Calculated properties

Formula, Symmetry, Case, Functional, Remark, Result
W substituted at the Ru position in non-crystalline Ru50Ta50, -, mean over sites, r2SCAN meta-GGA, this method missed its lab check; a learned potential made the glass; only 1 site gave a value; sites were chosen for an easy hop of the host's atom, excess activation energy of vacancy-mediated hopping over Ru's own (hop barrier difference less vacancy binding) -0.03 eV
AlRh, Pm-3m, "vacancy-mediated migration of copper, on Al's site, paired with a vacancy of Al", r2SCAN meta-GGA, not checked against measurements; activation energies built on it missed their lab check, "barrier to long-range 3D migration 2.36 eV; highest saddle-point energy for solute jumps, relative to the most stable solute–vacancy pair 2.36 eV"
alpha-Bi2Se3, -, scandium substitutional on bismuth, HSE06 hybrid DFT, -, "shortest Sc–Se bond length, q = 0 2.72 angstrom; off-center displacement of Sc (charge state 0) 0.22 angstrom"
Ge-Si bond oxidation in an aqueous medium with H2O2 as the oxidizing agent (SiGe represented by a Ge(SiH3)(OH)2-SiH3 cluster), -, "1 further explicit water, etchant at 1 mol/L, multistep oxidation", PBE0-D3(BJ)/SMD//B3LYP-D4, "this method missed its lab check; no saddle was found, so a constrained structure stands in for it; in ωB97M-V/SMD it lies below a neighboring minimum, so is no barrier from that side", ΔG(isolated reactants → transition state 2) for cleavage of the Ge–Si bond at 25 °C 87.9 kJ/mol
hydroxylated m-HfO2(001) slab carrying 7.6 bridging OH groups per square nanometre, -, "reaction O-H* + O-GaMe2* → (O)2GaMe* + CH4 (later ligand exchange; following O-H* + GaMe3 → O-GaMe2* + CH4; the grafted Ga is bonded to two O of the surface), 1.06 nm² cell", transition-state theory on HSE06-D3(BJ)//r²SCAN+rVV10, r2SCAN+rVV10 missed its lab check on barriers; may be largely strain, "log₁₀ k at 100 °C (barrier crossing, k in s⁻¹) -8.7; log₁₀ k at 200 °C (barrier crossing, k in s⁻¹) -4.2; log₁₀ k at 300 °C (barrier crossing, k in s⁻¹) -1.4; log₁₀ k at 400 °C (barrier crossing, k in s⁻¹) 0.6"
a-InGaZnO4 surface at a coverage of 6.9 OH/nm², -, "band of the bend of OH bonded to Al (one mode per cell) at the reacting site after the step O-AlMe(OiPr)* + H2O → O-Al(OH)(OiPr)* + CH4 (earlier: AlMe2(OiPr) monomer binds at O-H and loses Me as CH4), 1.2 nm² cell", r²SCAN+rVV10, "such values missed their lab check in r2SCAN+rVV10; one small patch, and a learned potential made the glass; the product may have lower forms", ω_harm 644 cm⁻¹; harmonic wavenumber with deuterium substituted for hydrogen 511 cm⁻¹
the gas-phase protolysis W(NH2)Cl5 + NH3 → W(NH2)2Cl4 + HCl, -, -, ωB97X-D3(BJ), -, newly formed W–N bond distance in product 1 1.95 angstrom; first-product Mayer bond order for the newly created W–N bond 1.36; charge on W in the first product from Hirshfeld population analysis 0.60 e; H-Cl bond length in the second product (bond formed by the reaction) 1.28 angstrom; Mayer bond order of the second product's new hydrogen–chlorine bond 0.99
a single In adatom at a B step (with a triangular microfacet) of Ru(0001), -, -, RPBE, the same calculation in r2SCAN+rVV10 missed its lab check on barriers, "upper-terrace surface diffusion activation energy, hop mechanism 0.052 eV; hopping activation energy along the base of the step 0.239 eV; step-descent barrier by hopping, from the upper step edge 0.313 eV; ES barrier for descent by hopping, E_saddle(step) − E_saddle(terrace) 0.342 eV"
unsupported (100) nanosheet comprising 6 cationic layers of antipolar Pbca-Hf0.5Zr0.5O2, -, "indexed on a 10.0 × 5.2 × 5.1 Å cell, Hf and Zr in alternate planes, with 1 × (3 O replaced by 2 N) on each face per 27 Å² cell", HSE06 on r²SCAN+rVV10 geometries, this method missed its lab check; the k-mesh can miss a band edge, ionisation potential from the bulk valence band maximum at the higher-vacuum-level face 8.22 eV; ionisation energy I from bulk Ev at the face with lower E_vac 6.76 eV
the reaction Rh(MeCp)(chd)* + H* → Rh(chd)* + MeCpH* on Rh(111) precovered with 10.2 H per nm², -, "1.57 nm² cell, MeCpH: 1-methylcyclopentadiene, chd: 1,3-cyclohexadiene", r²SCAN+rVV10//rev-vdW-DF2, "the same calculation in rev-vdW-DF2 missed its lab check on clean surfaces' barriers; the path may rise further; the barrier may be too low, as DFT didn't follow the whole path; only an estimate, as no saddle converged; the slab's lower magnetic state isn't used", activation energy Ea (reference: reactants adsorbed separately) 0.62 eV
MgO, -, "gallium substitutional on magnesium next to a fluorine substitutional on oxygen, charge +1, spin 1/2, about C4v symmetry, nucleus: O with 1 Ga at 1.94 Å and 5 Mg at 2.15 Å, 1.94 Å from the atom with the most spin", HSE06 hybrid DFT, this charge is never the stable one, ¹⁷O hyperfine coupling (Axx + Ayy + Azz)/3 -29.4 MHz; electron–nuclear dipolar coupling constant T for ¹⁷O (A∥ = A_iso + 2T) -3.77 MHz; quadrupolar coupling constant χ of oxygen-17 -2.55 MHz; electric field gradient asymmetry parameter 0.00; Voronoi spin population of the atom 0.021 electrons; s-orbital spin population in the atom's PAW sphere 0.003 electrons
BSG oxide with a 4:15 B-to-Si atomic ratio (simulation cell Si30B8O72), -, one HF molecule, transition-state theory on r²SCAN on r²SCAN+rVV10 geometries, "not checked against measurements; the glass is a bond-switching model; may hold only below about 10^3 Pa; uncertain by an order of magnitude or more; a real film may be far more permeable; in some cells one of the path's saddles is unconfirmed, so the barrier may be too low", "5-cell median of log₁₀ permeability at 25 °C in the dilute limit, with permeability in mol·m/(m²·s·Pa) -18.1"
amorphous Ga2O3, -, "O atom (of a hydroxyl; neighbours Ga at 1.87 Å (which has 4 O), Ga at 2.22 Å (5 O); H at 0.969 Å; 0.97 Å from the defect) at interstitial H (charge +1; as a hydroxyl; nearest metals Ga at 2.4 Å, Ga at 2.7 Å, Ga at 3.1 Å, Ga at 3.3 Å and Ga at 3.3 Å)", r²SCAN ΔSCF, "a learned potential made the glass; without the cell's charged background, about 0.2 eV higher per unit of positive charge", ΔBE(O 1s) relative to the O mean in the defect-free film 1.49 eV
reaction Pt(CH3)3(Cp)* → Pt(CH3)2(Cp)* + CH3* on Si-terminated PtSi(011) (axes b < a < c) precovered with 5.7 I per nm², -, 1.58 nm² cell, harmonic transition-state theory on optB88-vdW//rev-vdW-DF2, "the same calculation in rev-vdW-DF2 missed its lab check on clean surfaces' barriers; the surface itself rearranges; may be too fast, as any rise to the separated fragments isn't counted", "log10 of the forward rate constant in s⁻¹ at 200 °C 0.5; log10 of the forward rate constant in s⁻¹ at 300 °C 2.6; log10 of the forward rate constant in s⁻¹ at 400 °C 4.0; log10(reaction probability per collision from the gas) at 300 °C, site blocking by the layer ignored -10.6"
Al2O3 (bulk), R-3c, etch reaction 1/2 Al2O3(s) + 3 HCl(g) + 2 N2H4(g) → AlCl3(N2H4)2(g) + 1.5 H2O(g), RPBE//r²SCAN+rVV10, only r2SCAN+rVV10 has a lab check's verdict, ΔE_rxn per atom removed (overall reaction) -1.54 eV
the gas-phase protolysis MoCl5 + CH3C(O)OH → Mo(CH3C(O)O)Cl4 + HCl, -, -, PBE0-D3(BJ)//ωB97X-D3(BJ) (ωB97X-V for some structures), the same calculation in ωB97M-V missed its lab check on transition metals' reaction enthalpies, enthalpy of reaction at 298 K -17.8 kJ/mol
amorphous oxide with a metal composition of In:Ga:Zn = 2:1:3, -, "O atom (bonded to 3 In and 1 Ga; 2.78 Å from the defect) at an O vacancy (charge 0; the missing O was bonded to 2 In, 1 Ga and 1 Zn; nearest metals In at 2.3 Å, In at 2.4 Å, Zn at 2.5 Å, Ga at 3.0 Å and Zn at 3.2 Å)", r2SCAN meta-GGA, such values missed their lab check; a learned potential made the glass, nuclear quadrupole coupling constant C_Q of ¹⁷O 3.79 MHz; quadrupolar asymmetry parameter ηQ 0.86
NiF2(110) facet, -, "reaction Ni(NMe2)* + F* + Ga(NMe2)3(g) → Ni(NMe2)2* + GaF(NMe2)2(g) at a top Ni atom (originally bonded to 5 F), 1.20 nm² cell", r²SCAN+rVV10, not checked against measurements, reaction energy for uptake of the ligand 0.73 eV
Ce-doped wurtzite ZnO with Ce on 4.17% of cation sites and charge-compensating vacancies on 4.17% of cation sites, -, "stress-free, one quasi-random Zn44Ce2O48 cell", DFT (PBEsol), the same calculation in r2SCAN+rVV10 missed its lab check, "in-plane optical dielectric constant (perpendicular to c) 5.08; electronic contribution-only relative permittivity ε∞,33, 3 ∥ c 5.22"
wurtzite GaN, P63mc, "Al on Ga's site next to Li on Ga's site, charge 0, spin 1, about C1 symmetry", DD-PBE0 on HSE06 geometries, -, net spin magnetization summed over all Al sites 0.00 electrons; net spin magnetization summed over all Ga sites -0.03 electrons; net spin magnetization summed over all Li sites 0.05 electrons; net spin magnetization summed over all N sites 1.98 electrons
(CH3)2NNH2/Pt(111), -, -, rev-vdW-DF2, this method missed its lab check, "Ead (negative = bound) -1.74 eV; E_form (ref. CH4(g), NH3(g), H2(g)) 1.65 eV"
the gas-phase dissociative ionization e⁻ + GeH3(OSiMe3) → GeH3 + OSiMe3⁺ (rearranged) + 2 e⁻, -, -, CCSD(T)//ωB97X-D3(BJ), not checked against measurements, thermodynamic energy threshold E_thr at 0 K 10.54 eV
gas-phase reaction MoH2Cp2 + cyclo[CH2SiH2CH2SiH2] → MoH(CH2SiH2CH2SiH3)Cp2, -, second reactant: a molecular model of a carbosilane ring of two Si; surface modeled: a low-k organosilicate, r²SCAN-D4//ωB97X-D3(BJ), not checked against measurements, enthalpy of reaction at 298 K -18.5 kJ/mol
V_O in amorphous In-Ga-Sn-O (In:Ga:Sn = 1:1:1 at. ratio), -, mean over sites, DD-PBE0 + transition-state theory with r²SCAN prefactors, a learned potential made the glass; not checked against measurements, "log10(k/s⁻¹) for the lowest-barrier vacancy jump at 100 °C, q = +2 2.4; log10(k/s⁻¹) for the lowest-barrier vacancy jump at 250 °C, q = +2 5.5; log10(k/s⁻¹) for the lowest-barrier vacancy jump at 400 °C, q = +2 7.2"